We ran PBE on WVO4 [Cmmm] (spins alternating (001) planes) and found that its mass per unit volume is 7.697 g cm⁻³ and its average nearest-neighbor distance is 1.959 Å.